bismuth vanadium oxide (Bi5V3O15) [P1], temperature: 300 by HSE06 → phonon thermal conductivity in the direction of highest conductivity at 300 K from HSE06 Boltzmann transport calculations 1.27 W/m·K, Tr(κ_L)/3 of the isotope-pure crystal at 300 K from the phonon Boltzmann equation with HSE06 0.99 W/m·K, Γ_4ph/Γ_total of heat-carrying modes (300 K, BTE, HSE06) 17.2 %, thermal-conductivity-weighted median phonon mean free path at 300 K from HSE06 BTE calculations 9.3 nm, lattice thermal conductivity κ_a at 300 K (Boltzmann transport, HSE06 hybrid functional) 0.88 W/m·K, lattice thermal conductivity κ_b at 300 K from HSE06 BTE calculations 1.23 W/m·K